Calculated properties

| Formula | Space group | Method | Formation energy [eV/atom] |
|---|---|---|---|
| NiMn2O6 | C2/m | r2SCAN+U+rVV10 | -1.39 |
| monoclinic PaSnS4 (protactinium tin sulfide) | C2/m, monoclinic | r2SCAN+rVV10 | -1.13 |
| tetragonal intermetallic SrY3Zn4 | P4/mmm, tetragonal | r²SCAN | -0.29 |
| SrSiP2 | C2/c | r²SCAN | -0.84 |
| tetragonal intermetallic V4Fe5Zn | P4/mmm, tetragonal | r²SCAN | -0.03 |
| tetragonal Sc2HfZrO (scandium hafnium zirconium oxide) | P4/mmm, tetragonal | r²SCAN | -1.19 |
| monoclinic Cs2NpI4Cl2 | C2/m, monoclinic | r2SCAN+U | -1.75 |
| orthorhombic intermetallic Ca3Pt2Zn3 | Pnma, orthorhombic | r²SCAN | -0.72 |
| tetragonal Cs2AuBr4 (cesium gold bromide) | P4/mmm, tetragonal | r2SCAN+rVV10 | -1.25 |
| orthorhombic TlAlOS | Pca2_1, orthorhombic | r2SCAN+rVV10 | -1.79 |
| monoclinic Na2Tl3GaBr6 (sodium thallium gallium bromide) | C2/m, monoclinic | r2SCAN+rVV10 | -1.13 |
| orthorhombic intermetallic YSc3 | Pmm2, orthorhombic | r²SCAN | 0.04 |
| Sc2SnSe4 | Cmcm | r²SCAN | -1.49 |
| hexagonal intermetallic LiBa2AuBi2 | P-6m2, hexagonal | r2SCAN+rVV10 | -0.97 |
| triclinic ZnCo(HPO3)2·5H2O | P-1, triclinic | r2SCAN+U | -1.39 |
| orthorhombic BaUS3 (barium uranium sulfide) | Imma, orthorhombic | r2SCAN+rVV10 | -2.09 |
| monoclinic intermetallic Ba8ZnSn2 | C2/m, monoclinic | r²SCAN | -0.42 |
| LiNpSeS | R3m | r²SCAN | -1.82 |
| triclinic KIn2TiBr6 (potassium indium titanium bromide) | P-1, triclinic | r2SCAN+U+rVV10 | -1.24 |
| tetragonal intermetallic Mg2In5 | P4/mbm, tetragonal | r²SCAN | -0.10 |
| cubic V4Ni2C (vanadium nickel carbide) | Fd-3m, cubic | r²SCAN | -0.38 |
| orthorhombic Sc2B3C2 | Cmmm, orthorhombic | r²SCAN | -0.66 |
| tetragonal intermetallic TiTaPd | P4/nmm, tetragonal | r²SCAN | -0.32 |
| Y3Mg2Au3In | Amm2 | r²SCAN | -0.80 |
| orthorhombic Sc2PuS4 (scandium plutonium sulfide) | Cmcm, orthorhombic | r²SCAN | -2.21 |
| Cu2CrTe3 | C2/m | r²SCAN | -0.23 |
| tetragonal Ca2La4As3N2 | I4/mmm, tetragonal | r2SCAN+rVV10 | -1.47 |
| ScPd12Bi3 | P4/mmm | r²SCAN | -0.39 |
| orthorhombic intermetallic CeCu5Au | Pnma, orthorhombic | r²SCAN | -0.23 |
| Ti3Rh4Cu | R-3m | r²SCAN | -0.75 |
| triclinic Cu5O4(PO4)2 | P-1, triclinic | r²SCAN | -1.22 |
| ScMnGa2 | Cmcm | r²SCAN | -0.49 |